First-principles data

crystal  method  remark  DC dielectric constant
a-Ge21As9Te28Se42 (at.%)  DFT-r2SCAN  a learned potential made the glass  12.0